We ran r2SCAN+SOC on the (010) face of Ti-Ta-Mo compound Ti2TaMo6 (C2/m) (19.8 Å film) and found that its E_vac − EF is 4.70 eV.
We ran PET-OMAD-S (machine-learned potential) on SrMg4Ga2 (Cmmm) and found that its minimum optical phonon frequency ω_min at the Γ point (imaginary modes negative) is 77.60 cm^-1.